DFT results

Crystal, Space group, Case, Functional, Remark, Log10 of the vacancies per host atom needed to trap half of the Ar (100 °C), Log10 of the vacancies per host atom needed to trap half of the Ar (400 °C), Log10 of the vacancies per host atom needed to trap half of the Ar (800 °C)
Ta2N, P-31m, Ar trapped at a vacancy of Ta, PBEsol on rescaled r²SCAN geometries, "not checked against measurements; the lowest interstitial has a host atom off its site, which may take a high barrier to reach; in the undisturbed crystal it would dissolve less, bind to vacancies more strongly and perhaps move faster", -87.9, -48.8, -30.7
AlMo3, Pm-3n, V_Mo–Ar complex, r²SCAN+rVV10 on rescaled r²SCAN geometries, not checked against measurements, -92.4, -51.7, -32.9
TaC, Fm-3m, Ar trapped at a vacancy of C, r2SCAN, "not checked against measurements; the small cell strains the interstitial, raising its energy", -66.4, -36.4, -22.5